r2SCAN+rVV10 predicts that Sn2TaO6 in P21/c has an enthalpy of formation of -2.4 eV/atom.
r2SCAN+rVV10 gives PdTiS2 in P-1 a magnetic moment per atom of 0.0 μ_B/atom.
r2SCAN predicts that Ti6Fe4GeC6As in Pmm2 has a bulk modulus of 194 GPa.
r2SCAN+rVV10 gives La2BiS5 in Pbam a volume per atom of 23 Å³/atom.